* AgC2N3 (Pnma), -1% uniaxial strain along [001]: DFT-r2SCAN frequency of the lowest Γ-point optical mode (negative values denote imaginary frequencies) -41.19 cm-1, mean clamped-ion dielectric constant 3.435, static refractive index n(0) averaged over directions 1.853
* ZnSn4SeTe4 (I4mm): PET-OMat-S (machine-learned potential) formation energy -0.28 eV atom⁻¹